* intermetallic YGaPb [P-62m]: SevenNet-0 (machine-learned potential) (remark: without LO-TO splitting) highest-frequency Γ mode without LO–TO splitting 142 cm⁻¹
* PdNiIn3 [P3m1]: PET-OMat-S (machine-learned potential) (remark: without LO-TO splitting) highest-frequency Γ mode without LO–TO splitting 194 cm⁻¹
* SnSi2CGe2 [P3m1]: MACE-MPA-0 (machine-learned potential) (remark: without LO-TO splitting) highest-frequency Γ mode without LO–TO splitting 573 cm⁻¹
* SrCaSbI [P4/mmm]: PBE+D4 (remark: without LO-TO splitting) highest-frequency Γ mode without LO–TO splitting 170 cm⁻¹
* intermetallic NiCuAl [I4mm]: DFT (PBEsol) (remark: without LO-TO splitting) highest-frequency Γ mode without LO–TO splitting 314 cm⁻¹
* strontium cadmium aluminum silicide SrCdAlSi2 [P3m1]: DFT (PBE) (remark: without LO-TO splitting) highest-frequency Γ mode without LO–TO splitting 310 cm⁻¹
* magnesium zinc selenide MgZnSe2 [R3m]: DFT (PBEsol) (remark: without LO-TO splitting) highest-frequency Γ mode without LO–TO splitting 294 cm⁻¹
* graphite (C) [P63/mmc], 2D sheet, thickness of 2 layers: DFT (LDA) (remark: without LO-TO splitting) highest-frequency Γ mode without LO–TO splitting 1611 cm⁻¹
* Zn5S4Te [I-4m2]: DFT (PBEsol) (remark: without LO-TO splitting) highest-frequency Γ mode without LO–TO splitting 317 cm⁻¹
* PdSeS [Pca21]: PET-OMAD-S (machine-learned potential) (remark: without LO-TO splitting) highest-frequency Γ mode without LO–TO splitting 369 cm⁻¹
* magnesium cadmium zinc telluride MgCdZn2Te4 [Cm]: SevenNet-l3i5 (machine-learned potential) (remark: without LO-TO splitting) highest-frequency Γ mode without LO–TO splitting 240 cm⁻¹
* palladium nickel silicide PdNi3Si4 [P21/m]: PET-OMat-S (machine-learned potential) (remark: without LO-TO splitting) highest-frequency Γ mode without LO–TO splitting 415 cm⁻¹
* intermetallic Cu5Zn2 [R-3m]: PET-OMat-S (machine-learned potential) (remark: without LO-TO splitting) highest-frequency Γ mode without LO–TO splitting 239 cm⁻¹
* BN [Fmm2], 2D sheet, thickness of 4 layers: rev-vdW-DF2 (remark: without LO-TO splitting) highest-frequency Γ mode without LO–TO splitting 1352 cm⁻¹
* Ni2GeSi [P21]: MACE-MPA-0 (machine-learned potential) (remark: without LO-TO splitting) highest-frequency Γ mode without LO–TO splitting 339 cm⁻¹
* CeNi2SiGe [I4mm]: DFT (PBE) (remark: without LO-TO splitting) highest-frequency Γ mode without LO–TO splitting 337 cm⁻¹
* TaNbAsP [Imm2]: PET-OMat-S (machine-learned potential) (remark: without LO-TO splitting) highest-frequency Γ mode without LO–TO splitting 368 cm⁻¹
* FePtNi2 [Pmmm]: DFT (PBEsol) (remark: without LO-TO splitting) highest-frequency Γ mode without LO–TO splitting 253 cm⁻¹
* tungsten molybdenum silicide W2MoSi6 [C222]: SevenNet-l3i5 (machine-learned potential) (remark: without LO-TO splitting) highest-frequency Γ mode without LO–TO splitting 350 cm⁻¹
* CoMoGe2 [P21]: PET-OMat-S (machine-learned potential) (remark: without LO-TO splitting) highest-frequency Γ mode without LO–TO splitting 294 cm⁻¹
* intermetallic Ni2Cu3 [C2/m]: SevenNet-l3i5 (machine-learned potential) (remark: without LO-TO splitting) highest-frequency Γ mode without LO–TO splitting 260 cm⁻¹
* gallium aluminum arsenide Ga2AlAs3 [Cmc21]: PET-OMAD-S (machine-learned potential) (remark: without LO-TO splitting) highest-frequency Γ mode without LO–TO splitting 353 cm⁻¹
* intermetallic PtPb4 [Ccce]: EAM (force field) (remark: doubtful: it relaxed to a cell whose proportions differ from the given one's by over 8%; without LO-TO splitting) highest-frequency Γ mode without LO–TO splitting 97 cm⁻¹
* hafnium titanium carbide Hf3TiC4 [P4/mmm]: PET-MAD-S 1.6 (machine-learned potential) (remark: without LO-TO splitting) highest-frequency Γ mode without LO–TO splitting 693 cm⁻¹